First-principles data

At the r2SCAN+U level, TiV3O9 (space group C2/m, monoclinic) shows a modulus of elasticity in shear of 53 GPa and a Young's modulus E of 140 GPa. At the r2SCAN meta-GGA level, La3Mn4Sn4 (space group Immm, orthorhombic) shows a modulus of elasticity in shear of 45 GPa and a Young's modulus E of 109 GPa. According to r2SCAN meta-GGA, PbMn2F6 (space group P-31m) has a modulus of elasticity in shear of 21 GPa and a Young's modulus E of 56 GPa. At the r2SCAN meta-GGA level, ThRu2B2 (space group Fddd) shows a modulus of elasticity in shear of 60 GPa and a Young's modulus E of 164 GPa. At the r2SCAN meta-GGA level, chalcopyrite ZnSnP2 (space group I-42d) shows a modulus of elasticity in shear of 44 GPa and a Young's modulus E of 109 GPa. At the r2SCAN meta-GGA level, Ba2AgGa7 (space group P-4m2, tetragonal) (spin-unpolarized) shows a modulus of elasticity in shear of 30.2 GPa and a Young's modulus E of 76.4 GPa. According to r2SCAN+U, AgNi3O2F6 (space group P2/m, monoclinic) has a modulus of elasticity in shear of 38 GPa and a Young's modulus E of 98 GPa. At the DFT (PBEsol) level, TiS (titanium monosulfide) (space group P63/mmc, hexagonal) shows a modulus of elasticity in shear of 100 GPa and a Young's modulus E of 247 GPa. At the r2SCAN+U level, Ni2O(SO4) (space group I41/amd, tetragonal) shows a modulus of elasticity in shear of 65 GPa and a Young's modulus E of 168 GPa. At the r2SCAN meta-GGA level, Sc2RuAu (space group Fm-3m) shows a modulus of elasticity in shear of 33 GPa and a Young's modulus E of 90 GPa. At the r2SCAN meta-GGA level, Sc5Co (space group C2/m) shows a modulus of elasticity in shear of 38 GPa and a Young's modulus E of 95 GPa. According to r2SCAN+rVV10, Ba2GaSbS5 (space group Pnma, orthorhombic) has a modulus of elasticity in shear of 20 GPa and a Young's modulus E of 49.7 GPa.